{"compound": "interstitial O in amorphous In-Zn oxide (In:Zn = 2:1)", "system": "at a site where it rests at charge 0 as a peroxide ion, with O bonded to Zn at 2.02 Å, In at 2.31 Å, and O bonded to In at 2.12 Å, Zn at 2.15 Å, Zn at 2.16 Å, Fermi level at the conduction band minimum, against ½O2", "method": "DD-PBE0", "remark": "a learned potential made the glass; not checked against measurements, and a related check on crystals missed; one site in one model", "formation energy (charge 0) [eV]": 0.84, "formation energy (charge -2) [eV]": -0.71}
{"compound": "gas-phase dissociation SrCp⁺ → Sr + Cp⁺", "method": "ωB97M-V//ωB97X-D3(BJ)", "remark": "not checked against measurements", "dissociation energy at 0 K [eV]": 6.40}
{"compound": "SiHMe3 adsorbed on bare Ti(0001)", "system": "coverage 0.84 per nm², reacted: split into SiC3H9 (on Ti) and H (on Ti), 1 Si-H bond opened", "method": "r²SCAN+rVV10", "remark": "this method missed its lab check; the slab's magnetism is unchecked; the slab's magnetism is probably much exaggerated; other products may be lower", "reactive adsorption energy from the gas (negative if exothermic) [eV]": -2.29}
{"compound": "reaction IrO(EtCp)* → Ir(EtCp)* + O* on Ir(211)", "method": "harmonic transition-state theory on rev-vdW-DF2", "remark": "this method missed its lab check on barriers", "log10 of the forward rate constant in s⁻¹ (200 °C)": 9.1, "log10 of the forward rate constant in s⁻¹ (300 °C)": 9.8, "log10 of the forward rate constant in s⁻¹ (400 °C)": 10.2, "log10 of the backward rate constant in s⁻¹ (300 °C, per site at unit coverages)": 1.6}
{"compound": "InGaZnO4 (amorphous, quench rate = 270 K/ps)", "system": "Ga atom (bonded to 4 O; 3.50 Å from the defect) at an O vacancy (charge +2; the missing O was bonded to 2 In and 1 Zn; nearest metals Zn at 2.0 Å, In at 2.0 Å, In at 2.6 Å, Ga at 3.1 Å and Ga at 3.2 Å)", "method": "DFT-r2SCAN", "remark": "such values missed their lab check; a learned potential made the glass", "quadrupole coupling C_Q of ⁷¹Ga [MHz]": 19.9, "field-gradient asymmetry η": 0.57}
{"compound": "copper–germanium neutral-atom pair in isolation", "system": "energetically most favorable electronic state identified", "method": "scalar-relativistic r²SCAN", "highest occupied orbital energy (1.2 Å apart) [eV]": -5.35, "highest occupied orbital energy (1.3 Å apart) [eV]": -5.14, "highest occupied orbital energy (1.4 Å apart) [eV]": -4.98, "highest occupied orbital energy (1.5 Å apart) [eV]": -4.77, "highest occupied orbital energy (1.6 Å apart) [eV]": -4.65, "highest occupied orbital energy (1.8 Å apart) [eV]": -4.50}
{"compound": "4H-SiC", "system": "Si self-interstitial, 4H polytype, charge +3, spin 1/2, about C3v symmetry, nucleus: Si with 3 C at 1.83 Å and 6 Si at 2.36 to 2.37 Å, part of the defect and with the most spin", "method": "r²SCAN on HSE06 geometries", "remark": "this charge is never the stable one; the isotropic part lacks core polarization", "isotropic ²⁹Si hyperfine coupling a [MHz]": -1035, "axial ²⁹Si hyperfine coupling b (A∥ = a + 2b) [MHz]": -39.8}
{"compound": "gas-phase reaction SiCl3(NEtMe) → SiCl3(NHMe) + C2H4", "method": "transition-state theory on ωB97M(2)//PBE0-D3(BJ)", "remark": "not checked against measurements", "log10 of the high-pressure rate constant in s⁻¹ (200 °C)": -20.8, "log10 of the high-pressure rate constant in s⁻¹ (300 °C)": -14.8, "log10 of the high-pressure rate constant in s⁻¹ (400 °C)": -10.5}
{"compound": "Si44N62H26 supercell representing amorphous SiN:H with 20 at% H", "system": "reaction Si-N + H2 → Si-H + H-N of one molecule with one Si-N bond, in the product formed at one 1.88 Å bond chosen for its low-lying saddle point, between the attacked Si (bonded to 4 N) and the leaving N (bonded to 3 Si, at 119° and 129° to the bond)", "method": "r²SCAN+rVV10", "remark": "the glass is a bond-switching model", "Bader charge of the attacked Si [e]": 3.02, "Bader charge of the leaving N [e]": -2.00, "Bader charge of the molecule's attacking H [e]": -0.68, "Bader charge of the transferred H [e]": 0.44}
{"compound": "WO2F⁺ formation from gas-phase WO2F2 (e⁻ + WO2F2 → WO2F⁺ + F + 2e⁻)", "method": "r²SCAN-D4//ωB97X-D3(BJ)", "remark": "not checked against measurements", "thermochemical threshold energy at 0 K [eV]": 15.91}
{"compound": "Pca2_1 Hf0.5Zr0.5O2 (111) slab in vacuum (2 cation layers)", "system": "(1×2) slab polarized along c, alternating planes of hafnium and zirconium, 1 O²⁻ per 91 Å² cell taken from the negative face and placed on the positive face", "method": "HSE06 on r²SCAN+rVV10 geometries", "remark": "not checked against measurements; it may have no barrier to the lower form; only metastable; the k-mesh can miss a band edge", "ionisation energy (polarization's positive face) [eV]": 7.27, "ionisation energy (polarization's negative face) [eV]": 6.82, "electron affinity (polarization's positive face) [eV]": 3.39, "electron affinity (polarization's negative face) [eV]": 2.94, "calculated band gap (counting any surface states) [eV]": 3.88}
{"compound": "diamond cubic Si", "space_group": "Fd-3m", "system": "C on a lattice site next to S on a lattice site, charge state +1, total spin 1/2, approximate point group C3v", "method": "DFT-HSE06", "remark": "sensitive to the k-mesh", "net spin on all the C atoms [electrons]": 0.60, "net spin on all the S atoms [electrons]": 0.02, "net spin on all the Si atoms [electrons]": 0.38}
{"compound": "oxidation of the Ga–P bond in the GaP cluster model Ga(OH)2(H2O)-PH2 by H2O2 in aqueous solution", "system": "explicit solvation by 3 extra H2O, etchant conc. 1 M, nonconcerted oxidation, alternate mechanism to the lowest found", "method": "LC-ωPBE-D3(BJ)/SMD//B3LYP-D4", "remark": "this method missed its lab check; the metal has fewer neighbors than in many solids, so may react far more easily than its film; the metal may hold too few waters; ωB97M-V's barriers on metals are below measured ones", "Gibbs energy barrier at 25 °C (largest rise from the reactants or any minimum reached first) [kJ/mol]": 141.3}
{"compound": "CoCp adsorbed on Si-terminated CoSi2(111) precovered with 2.0 Co(Cp) per nm²", "system": "simulation cell of 1.49 nm² in the surface plane", "method": "RPBE//rev-vdW-DF2", "remark": "the same calculation in rev-vdW-DF2 missed its lab check on clean surfaces; the clean surface's cell may differ in width", "change in adsorption energy from the clean surface (positive if weaker) [eV]": 0.79}
{"compound": "β-Si3N4(10-10) terminated with 4.5 NH2 and 4.5 NH groups per nm²", "system": "reaction NH2* + HCOOH → O2CH* + NH3 (surface group's replacement), 1.32 nm² slab cell", "method": "r²SCAN+rVV10", "remark": "not checked against measurements; a barrierless path may exist", "activation barrier (from the adsorbed state) [eV]": 0.99, "transition-state energy (relative to the separated reactants) [eV]": 0.07, "reverse barrier (from the adsorbed products) [eV]": 1.01}
{"compound": "amorphous In-Ga-Zn-O (In:Ga:Zn = 2:1:2)", "system": "O atom (neighbours Ga at 1.89 Å (which has 4 O), Zn at 1.97 Å (3 O), In at 2.24 Å (6 O), In at 2.50 Å (6 O); 3.17 Å from the defect) at an O vacancy (charge +1; the missing O was bonded to 2 In, 1 Ga and 1 Zn; nearest metals Zn at 1.9 Å, In at 2.2 Å, Ga at 2.4 Å, In at 2.6 Å and Zn at 3.1 Å)", "method": "LAK on r²SCAN geometries", "remark": "not checked against measurements; a learned potential made the glass; it may ionize in a larger cell; this form is never the stable one in HSE06", "isotropic ¹⁷O hyperfine coupling [MHz]": -65.9, "principal ¹⁷O hyperfine value (smallest in size) [MHz]": -60.0, "principal ¹⁷O hyperfine value (middle in size) [MHz]": -60.1, "principal ¹⁷O hyperfine value (largest in size) [MHz]": -77.6}
{"compound": "one Ir atom on free-standing monolayer 1H-WSe2 with two Se vacancies, one in each face and as close as they can be", "method": "r²SCAN+rVV10", "remark": "not checked against measurements; leaving the opening costs more", "barrier to pass through the sheet from where it lands [eV]": 0.69}
{"compound": "unsupported (100) thin film of β-phase (C2/m) Ga2O3 with a thickness of 6 cation layers", "system": "indexed with a = 12.2 Å, b = 3.0 Å, c = 5.8 Å, (2×1) slab, each surface with 4 adsorbed H2O per 35 Å²", "method": "r²SCAN on r²SCAN+rVV10 geometries", "remark": "the same calculation in r2SCAN+rVV10 missed its lab check", "surface energy (mean of both faces, relative to the crystal and free H2O at 0 K) [J/m2]": -0.64, "energy change from the bare film (per H2O taken up, negative if favorable) [eV]": -0.726}
{"compound": "homogeneous gas-phase protolytic reaction between NbI5 and HCOOH producing Nb(HCOO)I4 and HI", "method": "r²SCAN-D4//ωB97X-D3(BJ)", "remark": "the same calculation in ωB97M-V missed its lab check on activation energies", "activation enthalpy at 298 K (from separated reactants, singlet path) [kJ/mol]": -3.7}
{"compound": "tungsten silicide (WSi2)", "space_group": "I4/mmm", "system": "(110) face, C11b structure, 15.9 Å thick slab, relaxed (1×1) surface cell, cleaved at an interlayer spacing of 2.27 Å, mixed W–Si termination on both surfaces, topmost Si atom", "method": "DFT-r2SCAN", "outward displacement from the bulk site [Å]": 0.03, "lateral displacement from the bulk site [Å]": 0.03, "Bader charge [e]": -0.07, "shortest Si-Si distance [Å]": 2.519}
{"compound": "amorphous indium gallium oxide (1:1 In:Ga) with one O replaced by N", "system": "0 charge state, N coordinated by two Ga (1.92, 1.92 Å) and one In (2.18 Å)", "method": "DFT-r2SCAN", "remark": "a learned potential made the glass", "Bader charge of that N [e]": -1.17}
{"compound": "interstitial H in amorphous In-Ga-Zn oxide (In:Ga:Zn = 1:3:2)", "system": "mean over 8 sites with 1 In + 1 Zn around the site", "method": "DFT-HSE06", "remark": "a learned potential made the glass; not checked against measurements; in r2SCAN it would probably ionise first at some sites", "lowest single-hop barrier (charge -1, H moves among the metals) [eV]": 0.70}
{"compound": "α-quartz SiO2", "space_group": "P3221", "system": "Mg on Si's site, net spin 1 μB at charge +1 and 0 μB at charge 0", "method": "DD-r²SCAN", "remark": "it has rearranged away from the named sites; the same atoms are lower as another defect; such values missed their lab check", "emission width at 0 K (electron capture at charge +1) [eV]": 0.68, "emission width at 0 K (hole capture at charge 0) [eV]": 0.66}
{"compound": "gas-phase dissociative electron attachment e⁻ + Ir(acac)(CO) → Ir(acac)⁻ + CO", "system": "acac: acetylacetonato", "method": "r²SCAN-D4//ωB97X-D3(BJ)", "remark": "not checked against measurements; a ground state's spin is unsure", "thermochemical threshold energy at 0 K [eV]": 2.70}
{"compound": "the gas-phase reaction Si(NEtMe)4 + NH3 → Si(NH2)(NEtMe)3 + HNEtMe", "method": "ωB97M(2)//PBE0-D3(BJ)", "remark": "not checked against measurements", "reaction enthalpy at 298 K [kJ/mol]": 9.0}
{"compound": "one Ag atom on defect-free freestanding single-layer 1T-PtS2", "method": "RPBE on r²SCAN+rVV10 geometries", "remark": "the same calculation in r2SCAN+rVV10 missed its lab check; the highest hop lies on one face, not in the crossing", "energy relative to the free atom (at the transition state for passing through) [eV]": 2.35}
{"compound": "pristine Ru(0001)", "system": "Cl atom (bonded to 3 Ru of the surface) of reacted ClF3 (split into Cl (on Ru) and 3 × F (on Ru)), adsorbed at an areal density of 0.99/nm²", "method": "RPBE ΔSCF on r²SCAN+rVV10 geometries", "remark": "not checked against measurements; other products may be lower", "core-level Cl 2p3/2 binding-energy shift (relative to Cl bonded to 3 F in gaseous ClF3, after adding the adsorbate-free surface's work function) [eV]": -8.67}
{"compound": "gaseous Ir(Me-amd)⁻", "system": "rearranged, anion of: (N,N'-dimethylacetamidinato)iridium", "method": "ωB97M-V//ωB97X-D3(BJ)", "ground-state spin multiplicity": 2}
{"compound": "clean monoclinic HfO2(-111) surface", "system": "F atom (bonded to Hf of the surface) of reacted XeF2 (split into Xe (on Hf) and 2 × F (on Hf)), adsorbed at an areal density of 0.76/nm²", "method": "r²SCAN+rVV10", "remark": "other products may be lower", "bond length F-Hf (to the surface) [Å]": 1.90, "height above the adsorbate-free surface's top heavy atom [Å]": 1.5}
{"compound": "CH3CH2C* dissociation into CH3CHC* + H* on ScSi(010) (Sc/Si termination, c < a < b setting)", "method": "rev-vdW-DF2", "remark": "not checked against measurements; the program warned about an electronic state", "reaction energy (each species adsorbed separately) [eV]": -0.05}
{"compound": "gaseous TiCl3(NC4H8)", "system": "name: trichloro(pyrrolidino)titanium", "method": "PBE0-D3(BJ)//ωB97X-D3(BJ)", "remark": "not checked against measurements; the ion is at best metastable", "adiabatic ionization energy [eV]": 8.29}
{"compound": "bare Mo(110) surface", "system": "reaction Mo(PhEt)2 → Mo(PhEt)* + PhEt* (Mo(PhEt)2 = bis(ethylbenzene)molybdenum) at a full inhibitor layer of butylphosphonic acid (bound by BuPO3H2 → PC4H10O3* + ½ H2; 5.9 per nm²), lateral cell area: 1.54 nm²", "method": "optB88-vdW//r²SCAN+rVV10", "remark": "not checked against measurements; a structure isn't fully relaxed; a surface atom is drawn up, over an unknown barrier; from a constrained structure, not a true saddle; its electronic state is in doubt", "transition-state energy (relative to the separated reactants) [eV]": 8.16, "activation barrier (from the adsorbed state) [eV]": 8.85, "shift of the transition-state energy by the inhibitor (inhibited less uninhibited surface, each at its best site) [eV]": 11.08}